Calculated properties

Within RPBE, Y2CdSe4 (Fd-3m) (at 1.5 GPa) is found to have a harmonic average of the effective mass of holes over crystal directions of 0.356 m₀.